DFT results

GGA-PBE gives CdZn5S5Se (P3m1) (+2% biaxial strain in the (11-20) plane, other dimensions held) a strain-induced change in total energy of 7.352 meV/atom and a mean biaxial stress (tension positive) of 2.780 GPa.